First-principles data

MgGa2SnAs4 [I-42m] was studied in r2SCAN+rVV10, where its theoretical electronic band gap equals 0.8 eV.
PbBe3Al2O7 [P63mc] was studied in r2SCAN, where its modulus of rigidity (G) equals 116 GPa and its Young's modulus (Y) equals 288 GPa.
Within r2SCAN, Cr5Si2B6 [Amm2] is found to have a total magnetic moment per atom of 0.0 μB per atom.
Within r2SCAN, Ba$_{2}$Nb$_{4}$O$_{7}$ [I4/mmm, #139] is found to have a heat of formation of -2.7 eV atom⁻¹.
Within r2SCAN, W7Ni8Pd9 [Pmmm] is found to have a modulus of rigidity (G) of 101 GPa and a Young's modulus (Y) of 267 GPa.
SnWO$_{4}$ [Pnma, #62] was studied in r2SCAN, where its ρ equals 5.21 g/cm^3 and its cohesive energy E$_{c}$ equals 5.72 eV atom⁻¹.
LiEu2YS4 [Pnma] was studied in r2SCAN (remark: the magnetic order is undecided), where its total magnetic moment per atom equals 1.8 μB per atom.
ZrNiGe [Pnma, #62] was studied in r2SCAN, where its total magnetic moment per atom equals 0.0 μB per atom.
Zr$_{4}$NbMo$_{12}$SbO$_{48}$ [P3, #143] was studied in r2SCAN+rVV10, where its ρ equals 4.17 g/cm^3 and its cohesive energy E$_{c}$ equals 6.06 eV atom⁻¹.
Within r2SCAN, Ta$_{3}$B$_{2}$C$_{2}$ [P-6m2, #187] is found to have a modulus of rigidity (G) of 179 GPa and a Young's modulus (Y) of 454 GPa.
Within HSEsol, YAgBr$_{2}$Cl$_{2}$ [Cmmm, #65] is found to have an average volume per atom of 29 Å³/atom.
ordered Cs$_{0.5}$Li$_{0.5}$Zn$_{6}$Al [Cm, #8] was studied in r2SCAN+rVV10, where its bulk modulus B$_{0}$ equals 63 GPa.
BeGa$_{2}$SnP$_{4}$ [I-4, #82] was studied in HSE06, where its theoretical electronic band gap equals 1.8 eV.
chalcopyrite ZnGeAs$_{2}$ was studied in r2SCAN+rVV10, where its total magnetic moment per atom equals 0.0 μB per atom.
BaLa$_{3}$Sb$_{3}$ [R3c, #161] was studied in r2SCAN+rVV10, where its modulus of rigidity (G) equals 25 GPa and its Young's modulus (Y) equals 65 GPa.
Experimentally, CdIn2S4 (Fd-3m) has a smallest direct gap of 2.47 eV (300 K, photovoltaic effect). spinel CdIn$_{2}$S$_{4}$ was studied in HSE06, where its theoretical E$_{g}$^dir equals 2.43 eV.
Within r2SCAN, Li$_{2}$MgPtTi$_{2}$O$_{8}$(100) surface [P4$_{3}$2$_{1}$2, #96] (on: cation) is found to have a NH$_{3}$ adsorption energy at a metal or metalloid cation site of -1.82 eV.
Within r2SCAN+rVV10, ordered Ga$_{0.8}$Al$_{0.2}$N [I-4, #82] is found to have a heat of formation of -0.9 eV atom⁻¹.
K4In2O5 [P21/c] was studied in r2SCAN, where its ρ equals 3.75 g/cm^3, its energy above the lowest-energy combination of other phases equals 90 meV/atom and its cohesive energy E$_{c}$ equals 3.61 eV atom⁻¹.
Within r2SCAN, Ru2TaWO8 [Imm2] is found to have a largest atomic magnetic moment of 0.33 Bohr magnetons, a saturation magnetisation μ_0M_s of 0.09 T, an absolute spin polarisation at the Fermi level of 100 % and an energy by which FM order is favored over the best competing order of 13 meV per magnetic atom.
CaAlSiN$_{3}$ [Cc, #9] was studied in r2SCAN, where its bulk modulus B$_{0}$ equals 182 GPa.
SrCuScS3 [Cmcm] was studied in r2SCAN, where its ion-clamped dielectric constant (r²SCAN) equals 6.82.
AgMg$_{26}$Se$_{26}$I [F-43m, #216] was studied in HSEsol, where its ρ equals 3.43 g/cm^3 and its energy above the lowest-energy combination of other phases equals 51 meV/atom.
Within r2SCAN, Mg$_{3}$HfTi$_{5}$O$_{3}$N$_{6}$ [C2/m, #12] is found to have a heat of formation of -2.2 eV atom⁻¹.
ordered Hf$_{0.5}$Zr$_{0.5}$I$_{4}$ [P2, #3] was studied in r2SCAN, where its bulk modulus B$_{0}$ equals 6 GPa.
Within r2SCAN, ZnGeO3 [C2/c] is found to have a ρ of 5.53 g/cm^3, an energy above the lowest-energy combination of other phases of 35 meV/atom and a cohesive energy E$_{c}$ of 4.51 eV atom⁻¹.
Pb2Bi2O4Se [I4/mmm] was studied in r2SCAN+rVV10, where its modulus of rigidity (G) equals 20 GPa and its Young's modulus (Y) equals 53 GPa.
Within r2SCANh, Na2AuAs [Cmcm] is found to have a theoretical electronic band gap of 1.0 eV.
As measured, GaTeI (phase not stated) has a density of 4.75 g/cm³. GaTeI [P2$_{1}$/c, #14] was studied in r2SCAN+D4, where its ρ equals 5.03 g/cm^3 and its energy above the lowest-energy combination of other phases equals -34 meV/atom.
MgHfN$_{2}$(01-13) surface [P3m1, #156] was studied in r2SCAN (remark: may be polar), where its surface energy per unit area equals 1.9 J/m2.
Within r2SCAN+rVV10, Bi$_{2}$B$_{3}$Br$_{3}$(110) surface [P1, #1] is found to have a surface energy per unit area of 0.1 J/m2.
Within r2SCAN, SrCu$_{2}$MnN$_{2}$(203) surface [P4/nmm, #129] (remark: perhaps lowered by a distortion) is found to have a surface energy per unit area of 1.2 J/m2.